{"compound": "cubic AgPdSnZr", "space_group": "F-43m, cubic", "method": "mBEEF", "remark": "doubtful", "energy of mixing from ZrPd2Sn and ZrAg2Sn in the Fm-3m structure [meV/atom]": -31.45}